Simulation summary

LDA (VWN) gives V2WSi6 (C222, orthorhombic) a density of states within about 0.2 eV of the Fermi level of 0.461 states/eV per atom. DFT-r2SCAN predicts that Si4As7N (R3, rhombohedral) has a density of 5.310 g/cm³, a mean distance to the nearest neighbour of 2.240 Å, a lattice constant a of 8.294 Å, a lattice constant c of 10.25 Å, a mean distance from N to its nearest neighbour of 1.973 Å and a mean distance from As to its nearest neighbour of 2.359 Å. MACE-MPA-0 (machine-learned potential) predicts that Mg5STe4 (I-4m2, tetragonal) has a bulk modulus of 41 GPa. SevenNet-l3i5 (machine-learned potential) gives Mg3HgTe4 (Cmmm) a shear modulus (Hill average) of 13.74 GPa, a Young's modulus (Hill average) of 37.59 GPa, a Poisson's ratio (Hill average) of 0.367, a longitudinal speed of sound in a polycrystal of 3.341 km/s, a transverse speed of sound in a polycrystal of 1.529 km/s and an elastic Debye temperature of 169.6 K. WC predicts that Ti2AuNiAl2 (P-6m2, hexagonal) has a density of states within about 0.2 eV of the Fermi level of 0.930 states/eV per atom. PET-OMAD-S (machine-learned potential) predicts that Ba2CuZnAl2 (P-6m2, hexagonal) has a lowest optical phonon at the zone centre (negative if imaginary) of 53.88 cm⁻¹. DFT-r2SCAN predicts that Hf3Ge3N8 (R-3m) has a volume of 11.7 Å³/atom. PBEsol+DMFT predicts that Ta3NbHf2C6 (P3m1, trigonal) has a calculated band gap of 0.00 eV. DFT-PBEsol gives In4Sn (C2/m, monoclinic) (under biaxial strain of +0.75% in the (001) plane) a density of states within about 0.2 eV of the Fermi level of 0.443 states/eV per atom, an energy relative to the unstrained cell of 0.839 meV/atom and a mean in-plane stress, positive in tension of 0.695 GPa. DFT-HSE06 predicts that Zn2SnGeN4 (I-4) (remark: without LO-TO splitting) has a highest zone-center phonon of 742 cm-1. BEEF-vdW predicts that TiCoGe (P-62m, hexagonal) (under biaxial strain of +3.6% in the (0001) plane) (remark: doubtful) has an energy relative to the unstrained cell of 15.23 meV/atom. DFT-r2SCAN gives TaVPt2Al2 (P-4m2, tetragonal) a highest zone-centre vibration of the computed cell of 344.9 cm⁻¹ and an energy of mixing from TaPtAl and VPtAl in the F-43m structure of 14.70 meV/atom. MS-B86bl predicts that Ti2Mo2S5Te3 (P3m1, trigonal) (remark: doubtful: it includes the strain energy of another functional's geometry) has a formation energy of -0.71 eV/atom. DFT (LDA) gives Ti2AlC MAX phase (P63/mmc, hexagonal) a density of states within about 0.2 eV of the Fermi level of 0.331 states/eV per atom. DFT-HSE06 predicts that HgMnSeTe (P3m1, trigonal) (remark: not the ground state; doubtful: it includes the strain energy of another functional's geometry) has a formation energy of -0.57 eV/atom. BEEF-vdW predicts that MoRuCoSi3 (Pmm2, orthorhombic) has a density of states within about 0.4 eV of the Fermi level of 0.474 states/eV per atom.